Simulation summary

Fe3SO6 (#146), at 15 GPa by r2SCAN => mean atomic volume 10.0 Å³/atom
Ga2In6Te3Se5 (#6) by MACE-MPA-0+D3(BJ) (machine-learned potential) => mean atomic volume 30.5 Å³/atom